{"formula": "substitutional molybdenum on an nickel site in a-Ni50Ta50", "case": "mean over sites", "xc": "r2SCAN", "remark": "not checked against measurements; a learned potential made the glass; only 2 sites gave a value; sites were chosen for an easy hop of the host's atom", "vacancy binding energy, E_b, with a neighbouring Ni vacancy (positive if attractive) [eV]": 0.23}